First-principles data

At the transition-state theory on r2SCAN+rVV10 (no better than guessing on published processes) level, the initial uptake of bis(ethylbenzene)molybdenum after the inhibitor butanal (100 Pa; a layer with a one-molecule gap in each cell wherever it stays) on bare W(110) versus amorphous Si3N4 with surface densities of 4.3 nm⁻² NH2 and 4.3 nm⁻² NH (10 Pa precursor partial pressure) (remark: this method missed its lab check on sticking probabilities; first steps on ideal surfaces, not a film's selectivity; one patch of a glass that a learned potential made; the slab has a lower form; this approach missed its lab check on selectivity; uptake on Si3N4 is rough; uptake on W(110) may be too high) shows a base-10 logarithm of the uptake rate on W(110) relative to Si3N4 at 150 °C of 18.1, a base-10 logarithm of the uptake rate on W(110) relative to Si3N4 at 250 °C of 15.2 and a base-10 logarithm of the uptake rate on W(110) relative to Si3N4 at 350 °C of 12.9.